Simulation summary

DFT (r2SCAN) gives Ag8Al (I4/mmm) a density ρ of 9.642 g cm⁻³, a mean nearest-neighbor separation of 2.850 Å, a unit-cell parameter a of 8.656 Å, a c lattice constant of 4.091 Å and an average Al-site bond length (12 nearest neighbors) of 2.863 Å.

DFT-PBEsol gives CsScTe2 (Ama2) (remark: without LO-TO splitting) a maximum zone-center phonon frequency (no LO-TO splitting) of 315 cm⁻¹.

hybrid DFT (HSE06) predicts that Lu5TiZn6 (Immm) (on the lattice of Y5TiZn6) has a magnetization M of 0.17 μ_B/atom.

GAM predicts that SrTe3 (P-42_1m) has a mean atomic volume of 37.2 Å³ per atom.